DFT results

The reaction Ru(EtCp)* + H2 → RuH* + EtCpH on amorphous TiO2 with 4.1 OH per nm² after the reaction O-H* + Ru(EtCp)(NC4H4) → O-Ru(EtCp)* + pyrrole (1.46 nm² cell, gas at 10 Pa) was studied in transition-state theory on optB88-vdW//r2SCAN+rVV10 (remark: not checked against measurements; from a constrained structure, not a true saddle; one patch of a glass that a learned potential made; with estimated vibrations), where its kB T² d ln k/dT for the reaction from the adsorbed state at 250 °C equals 1.67 eV, its log10 of the rate constant from the adsorbed state in s⁻¹ at 250 °C equals -1.6 and its log10 of the probability of reaction per gas-surface collision at 250 °C equals -16.2.
The reaction Ru(tmm)(CO)3 → Ru(tmm)(CO)2* + CO* (Ru(tmm)(CO)3 = tricarbonyl(trimethylenemethane)ruthenium) at a full inhibitor layer of diethyl sulfide (bound by Et2S → C2H5S* + C2H5*; 2.5 per nm²) on clean ruthenium (0001) surface (1.57 nm² cell, gas at 10 Pa) was studied in transition-state theory on rev-vdW-DF2//r2SCAN+rVV10 (remark: not checked against measurements; from a constrained structure, not a true saddle; the inhibitors move aside, over an unknown barrier; the top may be a constrained point on the way into the layer; with estimated vibrations), where its kB T² d ln k/dT for the reaction from the adsorbed state at 250 °C equals 1.23 eV, its log10 of the rate constant from the adsorbed state in s⁻¹ at 250 °C equals 1.0, its log10 of the rate constant of the reverse reaction in s⁻¹ at 250 °C equals -8.1 and its log10 of the probability of reaction per gas-surface collision at 250 °C equals -12.0.
The reaction MoO2Cl* + H2 → MoHO2* + HCl on wurtzite CoO(0001) with 5.7 bridging OH per nm² (a model of cobalt's native oxide), carrying the product of MoO2Cl2 → MoO2Cl* + Cl* (1.40 nm² cell, gas at 10 Pa) was studied in transition-state theory on rev-vdW-DF2//r2SCAN+rVV10 (remark: not checked against measurements; this method nearly closes the oxide's gap), where its kB T² d ln k/dT for the reaction from the adsorbed state at 250 °C equals 1.22 eV, its log10 of the rate constant from the adsorbed state in s⁻¹ at 250 °C equals -1.6, its log10 of the rate constant of the reverse reaction in s⁻¹ at 250 °C equals 11.0 and its log10 of the probability of reaction per gas-surface collision at 250 °C equals -14.7.
Within transition-state theory on ωB97M-V//r2SCAN+rVV10, the reaction Ru(EtCp)* + H2 → RuH* + EtCpH on amorphous HfO2 with 6.7 OH per nm², carrying the product of O-H* + Ru(EtCp)(dmpd) → O-Ru(EtCp)* + Hdmpd (1.19 nm² cell, gas at 10 Pa) (remark: not checked against measurements; from a constrained structure, not a true saddle; one patch of a glass that a learned potential made; the reference surface relaxed to a lower form; with estimated vibrations) is found to have a kB T² d ln k/dT for the reaction from the adsorbed state at 250 °C of 0.82 eV, a log10 of the rate constant from the adsorbed state in s⁻¹ at 250 °C of 5.0 and a log10 of the probability of reaction per gas-surface collision at 250 °C of -27.1.
The reaction SiH3(NSi2H6) → SiH3* + NSi2H6* at a full inhibitor layer of aniline (bound by aniline → C6H6N* + ½ H2; 4.5 per nm²), less one molecule per cell, on bare TiN(100) (1.78 nm² cell, gas at 10 Pa) was studied in transition-state theory on optB88-vdW//r2SCAN+rVV10 (remark: not checked against measurements; from a constrained structure, not a true saddle; the top may be a constrained point on the way into the layer; with estimated vibrations), where its kB T² d ln k/dT for the reaction from the adsorbed state at 250 °C equals 0.73 eV, its log10 of the rate constant from the adsorbed state in s⁻¹ at 250 °C equals 9.0, its log10 of the rate constant of the reverse reaction in s⁻¹ at 250 °C equals 13.0 and its log10 of the forward rate per site in s⁻¹ at 250 °C, ignoring the reverse reaction equals 4.0.
Within transition-state theory on optB88-vdW//r2SCAN+rVV10, the reaction O-H* + Ru(chd)(CO)3 → O-Ru(CO)3(chd·H)* (Ru(chd)(CO)3 = tricarbonyl(1,3-cyclohexadiene)ruthenium) on OH-terminated a-WO3 (4.1 OH/nm²) as a model for tungsten native oxide (1.46 nm² cell, gas at 10 Pa) (remark: r2SCAN+rVV10 missed its lab check on sticking probabilities; a higher saddle may lie on the way; one patch of a glass that a learned potential made) is found to have a kB T² d ln k/dT for the reaction from the adsorbed state at 250 °C of 0.73 eV, a log10 of the rate constant from the adsorbed state in s⁻¹ at 250 °C of 4.8, a log10 of the rate constant of the reverse reaction in s⁻¹ at 250 °C of 5.2 and a log10 of the forward rate per site in s⁻¹ at 250 °C, ignoring the reverse reaction of -1.4.
Within transition-state theory on ωB97M-V//r2SCAN+rVV10, the reaction N-H* + Hf(OtBu)4 → N-Hf(OtBu)3* + tBuOH (Hf(OtBu)4 = tetrakis(tert-butoxo)hafnium) on non-crystalline Si3N4 with areal densities of 4.3 F and 4.3 NH per square nanometre (1.16 nm² cell, gas at 10 Pa) (remark: r2SCAN+rVV10 missed its lab check on sticking probabilities; crowded by its periodic images; its edge-sharing tetrahedra may be unusually reactive; one patch of a glass that a learned potential made; the slab has a lower form) is found to have a kB T² d ln k/dT for the reaction from the adsorbed state at 250 °C of 0.62 eV, a log10 of the rate constant from the adsorbed state in s⁻¹ at 250 °C of 5.3, a log10 of the rate constant of the reverse reaction in s⁻¹ at 250 °C of 5.3 and a log10 of the probability of reaction per gas-surface collision at 250 °C of -2.8.
Within transition-state theory on r2SCAN+rVV10, the reaction Cl* + Si3H8 → H* + SiH(SiH3)2Cl on Si0.5Ge0.5(100)-(2×1), with one Cl on each dimer atom (1.22 nm² cell, gas at 10 Pa) (remark: this method missed its lab check on sticking probabilities; one random arrangement of the alloy) is found to have a kB T² d ln k/dT for the reaction from the adsorbed state at 250 °C of 1.40 eV, a log10 of the frequency factor for reaction of the adsorbed molecule in s⁻¹ at 250 °C of 10.8, a log10 of the rate constant from the adsorbed state in s⁻¹ at 250 °C of -2.7, a log10 of the rate constant of the reverse reaction in s⁻¹ at 250 °C of -4.4 and a log10 of the probability of reaction per gas-surface collision at 250 °C of -16.9.
Within transition-state theory on rev-vdW-DF2//r2SCAN+rVV10, the reaction Mo(CO)6 → Mo(CO)5* + CO* at a full inhibitor layer of butanethiol (bound by BuSH → C4H9S* + ½ H2; 5.9 per nm²) on bare Mo(110) (1.54 nm² cell, gas at 10 Pa) (remark: not checked against measurements; a higher saddle may lie on the way; from a constrained structure, not a true saddle; the inhibitors move aside, over an unknown barrier; the top is only an upper limit; the top may be a constrained point on the way into the layer; with estimated vibrations) is found to have a kB T² d ln k/dT for the reaction from the adsorbed state at 250 °C of 1.95 eV, a log10 of the rate constant from the adsorbed state in s⁻¹ at 250 °C of -8.4 and a log10 of the probability of reaction per gas-surface collision at 250 °C of -22.9.
The reaction O-H* + MoCl5 → O-MoCl4* + HCl at a full inhibitor layer of benzoic acid (bound by PhCOOH + OH* → C7H5O2* + H2O; 4.5 per nm²), less one molecule per cell, on amorphous Al2O3 with 7.2 OH per nm² (1.11 nm² cell, gas at 10 Pa) was studied in transition-state theory on rev-vdW-DF2//r2SCAN+rVV10 (remark: not checked against measurements; an unconfirmed saddle; one patch of a glass that a learned potential made; other bonds change too; the slab has a lower form; with estimated vibrations), where its kB T² d ln k/dT for the reaction from the adsorbed state at 400 °C equals 0.69 eV, its log10 of the rate constant from the adsorbed state in s⁻¹ at 400 °C equals 6.2, its log10 of the rate constant of the reverse reaction in s⁻¹ at 400 °C equals 7.6 and its log10 of the probability of reaction per gas-surface collision at 400 °C equals -6.3.
Within transition-state theory on HSE06-D3(BJ)//r2SCAN+rVV10, the reaction O-H* + RuCpEt(CO)2 → O-RuEt(CO)2* + CpH (RuCpEt(CO)2 = dicarbonyl(cyclopentadienyl)(ethyl)ruthenium) at a full inhibitor layer of bis(dimethylamino)dimethylsilane (bound by SiMe2(NMe2)2 + H* → SiC4H12N* + C2H7N; 2.1 per nm²) on amorphous SiO2 with 4.1 OH per nm² (1.45 nm² cell, gas at 10 Pa) (remark: not checked against measurements; an unconfirmed saddle; one patch of a glass that a learned potential made; the slab has a lower form; with estimated vibrations) is found to have a kB T² d ln k/dT for the reaction from the adsorbed state at 250 °C of 2.52 eV, a log10 of the rate constant from the adsorbed state in s⁻¹ at 250 °C of -12.3, a log10 of the rate constant of the reverse reaction in s⁻¹ at 250 °C of 11.9 and a log10 of the probability of reaction per gas-surface collision at 250 °C of -23.6.
The reaction O-H* + Hf(OtBu)4 → O-Hf(OtBu)3* + tBuOH (Hf(OtBu)4 = tetrakis(tert-butoxo)hafnium) on 4H-SiC(0001) surface with one OH group bonded to each topmost Si (1.80 nm² cell, gas at 10 Pa) was studied in transition-state theory on HSE06-D3(BJ)//r2SCAN+rVV10 (remark: r2SCAN+rVV10 missed its lab check on sticking probabilities; on the hexagonally stacked one of this polytype's two terraces), where its kB T² d ln k/dT for the reaction from the adsorbed state at 250 °C equals 0.53 eV, its log10 of the rate constant from the adsorbed state in s⁻¹ at 250 °C equals 3.2, its log10 of the rate constant of the reverse reaction in s⁻¹ at 250 °C equals 3.4 and its log10 of the probability of reaction per gas-surface collision at 250 °C equals -8.6.
Within transition-state theory on rev-vdW-DF2//r2SCAN+rVV10, the reaction [C7H5O2]* + HfCl4 → Cl* + [C7H5O2]HfCl3* at a full inhibitor layer of benzoic acid (bound by PhCOOH → C7H5O2* + ½ H2; 5.4 per nm²), less one molecule per cell, on clean copper (111) surface (1.48 nm² cell, gas at 10 Pa) (remark: not checked against measurements; from a constrained structure, not a true saddle; the top may be a constrained point on the way into the layer; with estimated vibrations) is found to have a kB T² d ln k/dT for the reaction from the adsorbed state at 250 °C of 1.23 eV, a log10 of the rate constant from the adsorbed state in s⁻¹ at 250 °C of 1.2, a log10 of the rate constant of the reverse reaction in s⁻¹ at 250 °C of -3.4 and a log10 of the probability of reaction per gas-surface collision at 250 °C of -13.4.
Within transition-state theory on optB88-vdW//r2SCAN+rVV10, the reaction Mo(PhEt)2 → Mo(PhEt)* + PhEt (Mo(PhEt)2 = bis(ethylbenzene)molybdenum) on Cl-terminated Si(100)-(2×1), one Cl per surface dimer atom (1.18 nm² cell, gas at 10 Pa) (remark: r2SCAN+rVV10 missed its lab check on sticking probabilities; a lower path may exist; an electron probably moves on adsorption; from a constrained structure, not a true saddle; its electronic state is in doubt; with estimated vibrations) is found to have a kB T² d ln k/dT for the reaction from the adsorbed state at 250 °C of 2.11 eV and a log10 of the rate constant from the adsorbed state in s⁻¹ at 250 °C of -9.3.
The reaction C4H9S* + H2O → BuSH + OH* at a full inhibitor layer of butanethiol (bound by BuSH + OH* → C4H9S* + H2O; 3.8 per nm²) on disordered RuO2 layer on Ru(0001), with 3.8 OH per nm² (a model of ruthenium's native oxide) (1.57 nm² cell, gas at 10 Pa) was studied in transition-state theory on optB88-vdW//r2SCAN+rVV10 (remark: r2SCAN+rVV10 missed its lab check on layers' densities and losses; a higher saddle may lie on the way; a structure isn't fully relaxed; its electronic state is in doubt; one patch of a glass that a learned potential made), where its kB T² d ln k/dT for the reaction from the adsorbed state at 250 °C equals 1.75 eV, its log10 of the rate constant from the adsorbed state in s⁻¹ at 250 °C equals -2.7, its log10 of the rate constant of the reverse reaction in s⁻¹ at 250 °C equals 12.7 and its log10 of the probability of reaction per gas-surface collision at 250 °C equals -13.9.
Within transition-state theory on ωB97M-V//r2SCAN+rVV10, the reaction Ru(C5H5)* + H2 → RuH(C5H5)* + H* (with that H on an atom that held the fragment) on amorphous Ta2O5 with 4.7 OH per nm², carrying the product of O-H* + RuCp2 → O-Ru(C5H5)* + CpH (1.27 nm² cell, gas at 10 Pa) (remark: not checked against measurements; a bond of the adsorbed molecule is much longer than in the gas; one patch of a glass that a learned potential made; the adsorbed and transition states count from slightly different forms of the surface; the slab has a lower form) is found to have a kB T² d ln k/dT for the reaction from the adsorbed state at 250 °C of 1.30 eV, a log10 of the rate constant from the adsorbed state in s⁻¹ at 250 °C of 0.5 and a log10 of the forward rate per site in s⁻¹ at 250 °C, ignoring the reverse reaction of -5.3.